Relaxed structures from a DFT study of Be on Al's site at the Al core of the 30° Shockley partial in AlSb (F-43m)

They can include metastable forms and reference structures, such as a clean host or a free molecule. Learned potentials proposed many of the starting structures, and made any amorphous part.

The defect in the dipole's cell (Al287BeSb288, charge +1), relaxed in r2SCAN:
576
Lattice="23.3494 -21.4254 1.0394 22.1577 21.4254 -0.9375 0 0 17.4789" pbc="T T T"
Sb 13.612 10.247 -0.395
Al 16.151 11.138 -0.269
Al 31.297 11.132 -0.335
Sb 16.176 13.824 -0.252
Sb 18.732 6.684 -0.209
Sb 26.311 6.669 -0.17
Al 21.26 7.565 -0.171
Al 28.822 7.561 -0.224
Sb 21.229 10.239 -0.193
Sb 28.79 10.23 -0.238
Al 23.754 11.124 -0.185
Sb 23.754 13.799 -0.153
Al 18.718 14.703 -0.169
Al 26.272 14.689 -0.184
Sb 23.872 3.105 -0.079
Al 18.804 4.012 -0.133
Al 26.382 3.997 -0.099
Sb 18.783 17.381 -0.088
Sb 26.297 17.364 -0.105
Al 21.322 18.286 -0.054
Sb 14.122 -0.489 0.139
Al 24.014 0.434 0.052
Al 16.578 0.456 0.053
Al 14.144 -3.17 0.299
Al 29.263 -3.126 0.275
Sb 31.91 -7.568 0.432
Sb 34.464 -3.921 0.441
Al 11.686 -6.868 0.496
Al 34.441 -6.626 0.535
Sb 11.714 -4.239 0.506
Sb 9.138 -7.638 0.637
Al 6.643 -3.153 0.766
Al 37.021 -3.059 0.893
Sb 6.695 -0.46 0.923
Al 4.246 0.485 1.029
Sb 44.864 -0.456 1.135
Al 42.357 0.453 1.183
Sb 37.17 -0.392 1.307
Sb 4.609 3.141 1.312
Al 7.178 4.009 1.391
Sb 7.238 6.688 1.495
Al 37.571 4.086 1.6
Sb 37.62 6.746 1.647
Al 9.79 7.543 1.704
Sb 12.442 3.072 1.827
Sb 35.064 3.265 1.813
Al 32.581 7.626 1.813
Sb 32.568 10.284 1.833
Al 12.344 11.165 1.766
Sb 14.913 6.681 1.871
Sb 17.429 10.248 1.928
Sb 10.435 -0.67 1.995
Al 14.971 4.003 1.956
Al 30.152 4.012 2.03
Sb 22.528 6.673 2.023
Sb 30.091 6.685 1.953
Al 17.448 7.57 1.96
Al 25.048 7.558 2.015
Sb 25.012 10.231 1.997
Al 19.963 11.131 1.988
Al 27.53 11.117 1.955
Sb 19.976 13.809 2.017
Sb 27.52 13.787 1.985
Al 22.505 14.699 2.04
Sb 20.08 3.115 2.077
Sb 27.651 3.108 2.09
Al 22.601 4 2.094
Sb 22.557 17.376 2.124
Al 25.082 18.282 2.106
Sb 25.301 -0.46 2.244
Sb 32.729 -0.457 2.178
Al 27.805 0.438 2.222
Al 22.917 -17.39 2.344
Sb 17.741 -0.448 2.298
Al 12.822 0.445 2.255
Al 20.25 0.448 2.254
Sb 20.394 -18.297 2.375
Sb 22.99 -14.715 2.433
Al 25.519 -13.825 2.448
Sb 22.93 -4.015 2.383
Al 17.883 -3.121 2.407
Al 25.45 -3.13 2.394
Al 17.973 -13.799 2.497
Sb 17.978 -11.131 2.528
Sb 25.546 -11.148 2.482
Al 28.078 -10.265 2.533
Al 20.496 -10.246 2.481
Sb 20.472 -7.573 2.466
Sb 28.071 -7.587 2.507
Al 15.423 -6.703 2.548
Al 22.992 -6.688 2.453
Sb 15.381 -4.029 2.499
Sb 30.562 -4.018 2.497
Al 30.602 -6.696 2.59
Al 10.399 -3.284 2.616
Al 33.085 -3.085 2.552
Al 35.05 0.722 2.608
Sb 33.166 -11.184 2.694
Al 12.935 -10.282 2.672
Sb 12.923 -7.621 2.708
Sb 35.716 -7.561 2.748
Al 7.874 -6.759 2.836
Sb 7.885 -4.095 2.9
Al 38.264 -6.703 2.967
Sb 38.326 -4.022 3.045
Al 8.156 0.454 2.997
Al 40.886 -3.142 3.148
Sb 3.074 -0.461 3.219
Al 0.582 0.46 3.266
Sb 41.144 -0.471 3.365
Al 38.652 0.414 3.434
Sb 8.5 3.079 3.561
Sb 38.805 3.109 3.726
Al 11.078 3.907 3.944
Sb 11.075 6.611 3.919
Al 36.368 7.62 3.85
Al 33.867 4.187 4.01
Sb 33.832 6.824 3.999
Al 13.61 7.548 4.032
Sb 13.612 10.244 3.974
Al 31.307 11.144 4.037
Al 28.83 7.572 4.141
Sb 28.797 10.243 4.131
Al 16.152 11.13 4.104
Sb 16.177 13.813 4.123
Sb 16.259 3.113 4.183
Sb 31.429 3.112 4.198
Al 18.794 4.003 4.241
Sb 18.725 6.679 4.163
Sb 26.319 6.674 4.2
Al 21.255 7.563 4.2
Sb 21.229 10.24 4.177
Al 23.755 11.128 4.185
Sb 23.763 13.806 4.216
Al 18.716 14.695 4.207
Al 26.286 14.698 4.186
Sb 23.879 3.109 4.29
Al 26.388 4.001 4.268
Sb 18.776 17.373 4.293
Sb 26.336 17.378 4.263
Al 21.312 18.28 4.323
Sb 21.545 -0.452 4.433
Sb 29.031 -0.461 4.446
Al 16.415 0.45 4.45
Al 24.049 0.44 4.423
Al 31.527 0.42 4.388
Sb 24.165 -18.289 4.521
Al 26.703 -17.386 4.543
Al 19.149 -17.391 4.577
Sb 26.781 -14.711 4.636
Al 21.736 -13.818 4.627
Sb 24.26 -7.579 4.646
Sb 19.155 -4.016 4.589
Sb 26.732 -4.024 4.6
Al 21.665 -3.123 4.56
Al 29.256 -3.126 4.645
Sb 13.884 -0.469 4.564
Sb 19.217 -14.713 4.662
Al 29.321 -13.827 4.709
Sb 21.752 -11.142 4.663
Sb 29.359 -11.144 4.731
Al 24.277 -10.255 4.663
Al 16.724 -10.248 4.725
Sb 16.701 -7.581 4.717
Al 19.213 -6.687 4.654
Al 26.788 -6.699 4.677
Al 14.101 -3.138 4.673
Sb 14.217 -11.152 4.822
Sb 31.917 -7.563 4.797
Sb 34.484 -3.911 4.791
Al 31.9 -10.259 4.853
Al 11.626 -6.692 4.875
Al 34.45 -6.621 4.896
Sb 11.592 -3.996 4.89
Sb 9.13 -7.615 5.009
Al 6.707 -3.16 5.133
Al 37.07 -3.108 5.231
Sb 6.964 -0.476 5.238
Al 35.122 0.725 5.233
Al 4.432 0.453 5.368
Sb 44.838 -0.464 5.534
Sb 37.443 -0.475 5.646
Al 42.353 0.457 5.586
Sb 4.636 3.125 5.673
Al 7.194 3.999 5.741
Al 37.616 4.101 5.927
Sb 7.247 6.682 5.852
Sb 37.636 6.757 6.011
Sb 35.131 3.243 6.133
Al 9.795 7.543 6.066
Al 12.343 11.166 6.133
Sb 12.401 3.046 6.22
Sb 14.9 6.662 6.246
Al 32.576 7.64 6.204
Sb 32.567 10.294 6.215
Al 14.947 3.979 6.335
Sb 30.09 6.687 6.321
Al 17.438 7.559 6.333
Sb 17.425 10.24 6.302
Al 27.528 11.113 6.326
Sb 20.085 3.117 6.444
Al 30.152 4.013 6.36
Sb 22.529 6.674 6.391
Al 25.049 7.558 6.382
Sb 25.011 10.23 6.367
Al 19.96 11.125 6.36
Sb 19.978 13.804 6.39
Sb 27.514 13.782 6.361
Al 22.507 14.698 6.409
Sb 32.989 -0.385 6.532
Sb 27.653 3.109 6.461
Al 22.605 4.001 6.462
Sb 22.562 17.376 6.491
Al 25.087 18.287 6.466
Sb 17.768 -0.454 6.601
Sb 25.294 -0.459 6.639
Al 20.268 0.448 6.591
Al 27.797 0.439 6.62
Sb 20.394 -18.291 6.744
Al 22.917 -17.385 6.717
Sb 22.991 -14.709 6.804
Al 25.519 -13.813 6.819
Sb 20.474 -7.57 6.843
Al 22.994 -6.686 6.827
Sb 15.383 -4.035 6.84
Sb 22.932 -4.013 6.76
Al 17.884 -3.125 6.762
Al 25.453 -3.13 6.768
Al 12.668 0.427 6.806
Al 17.988 -13.792 6.862
Sb 17.984 -11.124 6.902
Sb 25.55 -11.137 6.852
Al 28.084 -10.253 6.905
Al 20.501 -10.241 6.854
Sb 28.084 -7.572 6.875
Al 15.429 -6.707 6.903
Sb 30.593 -3.993 6.856
Al 33.121 -3.046 6.897
Al 12.937 -10.284 7.004
Sb 12.927 -7.625 7.002
Al 30.619 -6.678 6.955
Sb 33.167 -11.185 7.061
Sb 35.713 -7.561 7.116
Al 7.869 -6.771 7.222
Al 10.374 -3.28 7.192
Al 38.264 -6.717 7.345
Sb 7.864 -4.109 7.309
Sb 38.323 -4.036 7.426
Al 40.881 -3.145 7.529
Sb 3.111 -0.453 7.526
Al 0.611 0.46 7.61
Al 7.999 0.483 7.552
Sb 10.369 -0.663 7.808
Sb 41.126 -0.469 7.773
Al 38.659 0.491 7.817
Sb 8.462 3.111 7.951
Sb 38.815 3.156 8.092
Al 36.373 7.635 8.211
Al 11.056 3.923 8.326
Al 33.863 4.097 8.321
Sb 11.065 6.623 8.292
Sb 13.611 10.247 8.344
Sb 33.86 6.756 8.355
Al 13.605 7.552 8.403
Al 31.298 11.13 8.418
Sb 16.279 3.113 8.549
Sb 18.73 6.685 8.532
Al 28.823 7.561 8.51
Sb 21.228 10.24 8.549
Sb 28.79 10.23 8.502
Al 16.152 11.131 8.477
Sb 16.178 13.816 8.502
Sb 31.406 3.141 8.561
Al 18.802 4.013 8.607
Al 26.385 3.999 8.636
Sb 26.312 6.67 8.571
Al 21.259 7.566 8.568
Al 23.753 11.125 8.555
Sb 23.753 13.8 8.588
Al 18.719 14.698 8.578
Al 26.272 14.689 8.557
Sb 26.297 17.364 8.637
Al 31.644 0.482 8.686
Sb 23.874 3.106 8.661
Sb 18.783 17.377 8.669
Al 21.324 18.283 8.695
Sb 29.138 -0.452 8.793
Sb 21.506 -0.449 8.813
Al 24.02 0.436 8.804
Al 16.575 0.457 8.792
Sb 24.172 -18.289 8.887
Al 26.711 -17.39 8.902
Al 21.654 -3.12 8.931
Sb 14.12 -0.489 8.878
Al 19.173 -17.38 8.953
Sb 19.224 -14.705 9.033
Sb 26.784 -14.713 8.998
Al 21.743 -13.813 8.999
Sb 21.76 -11.137 9.033
Al 24.285 -10.249 9.035
Sb 24.272 -7.573 9.016
Al 19.201 -6.683 9.025
Al 26.801 -6.689 9.046
Sb 19.139 -4.01 8.961
Sb 26.752 -4.012 8.968
Al 14.143 -3.17 9.039
Al 29.283 -3.124 9.009
Al 29.327 -13.838 9.072
Sb 29.36 -11.152 9.099
Al 16.715 -10.245 9.095
Sb 16.685 -7.575 9.091
Sb 14.196 -11.125 9.191
Al 31.899 -10.265 9.222
Sb 31.911 -7.567 9.166
Al 11.686 -6.868 9.237
Sb 11.713 -4.238 9.246
Sb 34.46 -3.925 9.158
Al 34.444 -6.636 9.269
Sb 9.138 -7.639 9.384
Al 6.643 -3.152 9.508
Al 37.032 -3.149 9.603
Sb 6.694 -0.459 9.667
Al 4.244 0.485 9.777
Sb 44.875 -0.459 9.905
Sb 37.354 -0.473 9.952
Al 42.374 0.454 9.973
Sb 4.608 3.141 10.054
Al 7.177 4.009 10.131
Sb 7.237 6.688 10.235
Al 37.643 4.108 10.313
Sb 37.631 6.762 10.377
Al 9.789 7.543 10.444
Al 35.101 0.722 10.469
Sb 35.111 3.323 10.545
Al 12.342 11.164 10.505
Sb 12.441 3.072 10.566
Sb 14.912 6.681 10.611
Al 32.595 7.6 10.566
Sb 32.575 10.263 10.581
Sb 10.435 -0.67 10.733
Al 14.97 4.004 10.696
Sb 30.095 6.687 10.69
Al 17.447 7.569 10.703
Sb 17.428 10.248 10.675
Sb 25.012 10.231 10.737
Al 19.962 11.13 10.731
Al 27.529 11.116 10.694
Sb 27.52 13.786 10.724
Sb 20.078 3.115 10.815
Sb 27.654 3.106 10.826
Al 22.6 4.001 10.831
Al 30.146 4.018 10.75
Sb 22.526 6.673 10.762
Al 25.046 7.559 10.754
Sb 19.976 13.807 10.764
Al 22.505 14.698 10.783
Al 25.082 18.281 10.849
Sb 22.558 17.374 10.871
Sb 25.334 -0.455 10.986
Sb 32.828 -0.451 10.99
Sb 17.736 -0.449 11.037
Al 12.821 0.446 10.994
Al 20.244 0.448 10.993
Al 27.851 0.438 10.967
Sb 20.401 -18.293 11.123
Al 22.925 -17.387 11.089
Sb 22.939 -4.01 11.122
Al 17.881 -3.122 11.146
Al 25.461 -3.127 11.134
Sb 22.994 -14.712 11.176
Al 17.989 -13.793 11.233
Al 25.523 -13.821 11.189
Sb 25.55 -11.143 11.222
Al 20.501 -10.241 11.22
Sb 20.477 -7.569 11.206
Sb 28.08 -7.577 11.246
Al 22.998 -6.684 11.192
Sb 15.38 -4.031 11.239
Sb 30.582 -4.005 11.235
Sb 17.983 -11.126 11.267
Al 28.083 -10.259 11.273
Al 15.423 -6.706 11.288
Al 30.615 -6.69 11.329
Al 33.127 -3.121 11.307
Sb 33.164 -11.185 11.434
Al 12.937 -10.287 11.411
Sb 12.923 -7.625 11.448
Al 10.399 -3.284 11.356
Sb 35.71 -7.562 11.49
Al 7.874 -6.758 11.579
Sb 7.886 -4.094 11.641
Al 38.256 -6.702 11.717
Al 8.159 0.456 11.737
Sb 38.302 -4.014 11.811
Al 40.866 -3.141 11.894
Sb 3.073 -0.462 11.97
Al 0.581 0.459 12.03
Sb 41.052 -0.459 12.123
Al 38.562 0.487 12.232
Sb 8.502 3.081 12.3
Sb 38.8 3.155 12.486
Al 36.376 7.607 12.594
Al 11.079 3.908 12.684
Sb 11.075 6.612 12.659
Sb 33.856 6.752 12.744
Sb 13.611 10.246 12.715
Al 33.849 4.099 12.805
Al 13.61 7.55 12.772
Al 16.149 11.138 12.847
Al 31.309 11.138 12.777
Sb 16.258 3.113 12.922
Sb 31.39 3.133 12.944
Sb 18.724 6.677 12.903
Sb 26.318 6.674 12.936
Al 21.254 7.562 12.94
Al 28.828 7.572 12.88
Sb 21.23 10.238 12.918
Sb 28.797 10.242 12.868
Al 23.755 11.126 12.925
Sb 16.169 13.825 12.873
Al 18.71 14.703 12.948
Al 26.287 14.697 12.926
Sb 23.877 3.108 13.025
Al 18.793 4.002 12.981
Al 26.385 4.002 13.003
Sb 23.765 13.804 12.956
Sb 18.763 17.382 13.038
Sb 26.34 17.376 13.003
Al 21.303 18.282 13.064
Sb 21.544 -0.453 13.165
Sb 29.105 -0.458 13.188
Al 16.412 0.449 13.189
Al 24.048 0.439 13.151
Al 31.6 0.478 13.204
Sb 24.165 -18.29 13.269
Al 19.162 -17.383 13.325
Al 26.703 -17.386 13.286
Sb 19.154 -4.018 13.327
Sb 26.745 -4.016 13.34
Al 21.665 -3.124 13.297
Sb 13.882 -0.47 13.303
Sb 19.216 -14.707 13.407
Sb 26.78 -14.711 13.378
Al 21.737 -13.815 13.369
Al 29.32 -13.828 13.449
Sb 21.754 -11.138 13.403
Al 24.28 -10.251 13.404
Sb 24.266 -7.575 13.386
Al 19.211 -6.691 13.393
Al 26.796 -6.693 13.418
Al 14.101 -3.14 13.413
Al 29.275 -3.128 13.393
Sb 29.357 -11.146 13.472
Al 16.721 -10.256 13.465
Sb 16.699 -7.587 13.457
Sb 31.909 -7.567 13.541
Sb 14.214 -11.164 13.561
Al 31.897 -10.263 13.594
Al 11.627 -6.695 13.614
Al 34.442 -6.638 13.646
Sb 11.592 -3.998 13.629
Sb 34.466 -3.934 13.559
Sb 9.132 -7.62 13.748
Al 6.709 -3.158 13.872
Al 37.019 -3.06 13.983
Sb 6.972 -0.475 13.977
Al 4.441 0.453 14.108
Sb 44.789 -0.46 14.278
Sb 37.14 -0.38 14.328
Al 42.288 0.455 14.347
Sb 4.639 3.125 14.413
Al 7.196 4 14.481
Sb 7.249 6.683 14.592
Al 37.569 4.086 14.704
Sb 37.618 6.743 14.764
Al 9.796 7.544 14.807
Be 35.072 0.737 14.862
Sb 35.106 3.133 14.919
Al 32.587 7.614 14.943
Sb 32.571 10.274 14.946
Al 12.344 11.167 14.876
Sb 12.402 3.046 14.959
Sb 14.9 6.663 14.986
Sb 17.425 10.24 15.039
Al 14.948 3.979 15.075
Al 30.13 4.024 15.129
Sb 22.529 6.672 15.13
Sb 30.088 6.693 15.06
Al 17.439 7.559 15.072
Al 25.048 7.556 15.121
Sb 25.012 10.228 15.105
Al 19.96 11.126 15.098
Al 27.529 11.111 15.065
Sb 19.978 13.805 15.126
Sb 27.516 13.78 15.099
Al 22.507 14.698 15.146
Sb 20.085 3.115 15.181
Sb 27.639 3.106 15.196
Al 22.605 4 15.199
Sb 22.563 17.375 15.225
Al 25.088 18.286 15.202
Sb 17.766 -0.455 15.338
Al 20.267 0.446 15.324
Al 27.791 0.435 15.34
Sb 25.289 -0.463 15.36
Sb 32.998 -0.375 15.361
Sb 20.382 -18.295 15.497
Al 22.909 -17.387 15.461
Sb 22.986 -14.711 15.546
Sb 22.93 -4.016 15.497
Al 17.883 -3.127 15.5
Al 25.45 -3.132 15.504
Al 12.67 0.428 15.547
Al 17.974 -13.804 15.609
Al 25.515 -13.815 15.56
Sb 17.976 -11.134 15.644
Sb 25.548 -11.138 15.592
Al 28.082 -10.254 15.646
Al 20.494 -10.247 15.594
Sb 20.47 -7.575 15.582
Sb 28.083 -7.572 15.618
Al 15.428 -6.71 15.642
Al 22.991 -6.69 15.565
Sb 15.382 -4.038 15.579
Sb 30.594 -3.99 15.609
Al 12.936 -10.291 15.745
Sb 12.926 -7.631 15.74
Al 30.618 -6.677 15.702
Al 33.123 -3.045 15.675
Sb 33.167 -11.184 15.802
Sb 35.71 -7.561 15.864
Al 10.375 -3.28 15.932
Al 7.869 -6.769 15.957
Sb 7.865 -4.109 16.047
Al 38.249 -6.677 16.084
Sb 38.288 -3.987 16.175
Al 40.853 -3.127 16.267
Sb 3.109 -0.453 16.257
Al 0.608 0.459 16.333
Al 8.004 0.484 16.291
Sb 10.372 -0.663 16.548
Sb 40.98 -0.445 16.506
Al 38.458 0.484 16.582
Sb 8.465 3.112 16.691
Sb 38.777 3.146 16.858
Sb 11.067 6.623 17.031
Al 36.358 7.628 16.967
Al 11.058 3.924 17.066
Al 33.855 4.074 17.093
Sb 33.85 6.739 17.102
Al 13.606 7.552 17.143
Sb 16.28 3.113 17.289
Sb 31.385 3.137 17.307
Al 31.558 0.471 17.438
Sb 21.501 -0.451 17.545
Sb 29.07 -0.46 17.526
Sb 24.172 -18.291 17.625
Al 26.711 -17.39 17.64
Al 19.138 -17.39 17.698
Sb 26.784 -14.714 17.736
Al 21.73 -13.82 17.74
Sb 19.137 -4.012 17.699
Sb 26.738 -4.021 17.708
Al 21.651 -3.122 17.668
Sb 19.21 -14.714 17.778
Al 29.326 -13.839 17.811
Sb 29.359 -11.153 17.838
Sb 21.753 -11.144 17.773
Al 24.277 -10.255 17.775
Al 16.709 -10.249 17.836
Sb 16.683 -7.578 17.83
Sb 24.264 -7.58 17.755
Al 19.199 -6.686 17.764
Al 26.791 -6.696 17.786
Sb 14.191 -11.13 17.934
Al 31.898 -10.264 17.962
